First-principles data

formula & symmetry & theory & shear modulus G [GPa] & tensile modulus [GPa] \\
\hline
La$_2$MgSi$_2$ & Immm & r2SCAN & 41 & 101 \\
cadmium hydroxyfluoride & P$\bar{3}$m1 & r2SCAN+rVV10 & 21 & 56 \\
Ba$_3$SrSn$_2$RuO$_{10}$ & Cmmm & r2SCAN & 78 & 197 \\
Na$_3$SbO & P1 & r2SCAN & 14 & 35 \\
NaZr$_4$N$_6$ & Cmcm & r2SCAN & 70 & 182 \\
CaZr$_2$O$_2$ & R$\bar{3}$m & r2SCAN & 95 & 236 \\
Mn$_2$AsTe & P$\bar{6}$m2 & r2SCAN & 22 & 59 \\
Ir$_2$SiS$_3$ & Pc & r2SCAN+rVV10 & 122 & 302 \\
Na$_7$GdBe$_8$AlO$_4$(AsO$_4$)$_7$ & C2 & r2SCAN & 40 & 100 \\
MoNiPd & Pmmn & r2SCAN & 98 & 259 \\
CuAg5In2 & P4/mmm & r2SCAN & 18 & 50 \\
Y$_5$Zr$_{16}$N$_{24}$ & P$\bar{3}$m1 & r2SCAN & 99 & 248 \\